DFT results

Crystal & Symmetry & System & Functional & Remark & Result \\
\hline
monoclinic HfO2 & P21/c & Si on Hf's site next to Ti on Hf's site, in its lowest form at each charge & DD-r2SCAN & the supercell may bias an open shell's anisotropy; not checked against measurements & dE_f/dε_∥ ((001) biaxial strain, tension positive, charge state -1, E$_F$ = E$_{VBM}$) 165 meV/%; rate of change of formation energy with axial tensile strain, stress applied along [100] only, charge -1, electron chemical potential at the valence band maximum -2 meV/% \\
alpha-quartz SiO$_2$ & P3$_2$21, No. 154 & aluminum substitutional on silicon complexed with an arsenic substitutional on silicon, most stable geometry for each charge state & DD-r2SCAN & the supercell may bias an open shell's anisotropy; not checked against measurements & dE_f/dε_∥ ((001) biaxial strain, tension positive, charge state +1, E$_F$ = E$_{VBM}$) -2 meV/%; strain derivative of the defect formation energy for uniaxial stress along [100] (tensile strain positive), charge state +1, E$_F$ at the VBM, minimum over defect orientations -12 meV/%; formation energy change per unit tensile strain under [100] uniaxial stress, highest value over orientations, q = +1, E$_F$ at the valence band maximum 15 meV/% \\
bixbyite Y$_2$O$_3$ & - & nitrogen substitutional on oxygen complexed with a silicon substitutional on yttrium, most stable geometry for each charge state & HSE06 hybrid DFT & the supercell may bias an open shell's anisotropy; not checked against measurements & biaxial strain coefficient of the defect formation energy ((001) plane, tensile positive), lowest value over all orientations, charge state +1, Fermi energy at the valence-band edge 74 meV/%; biaxial strain coefficient of the defect formation energy ((001) plane, tensile positive), highest value over all orientations, charge state +1, Fermi energy at the valence-band edge 134 meV/%; strain derivative of the defect formation energy for uniaxial stress along [110] (tensile strain positive), charge state +1, E$_F$ at the VBM, minimum over defect orientations 9 meV/%; formation energy change per unit tensile strain under [110] uniaxial stress, highest value over orientations, q = +1, E$_F$ at the valence band maximum 69 meV/% \\
corundum (Al$_2$O$_3$) & - & calcium substitutional on aluminum complexed with a zirconium substitutional on aluminum, most stable geometry for each charge state & r2SCAN meta-GGA & the supercell may bias an open shell's anisotropy; not checked against measurements & dE_f/dε_∥ ((001) biaxial strain, tension positive, charge state +1, E$_F$ = E$_{VBM}$) -591 meV/%; strain derivative of the defect formation energy for uniaxial stress along [100] (tensile strain positive), charge state +1, E$_F$ at the VBM, minimum over defect orientations -233 meV/%; formation energy change per unit tensile strain under [100] uniaxial stress, highest value over orientations, q = +1, E$_F$ at the valence band maximum -192 meV/% \\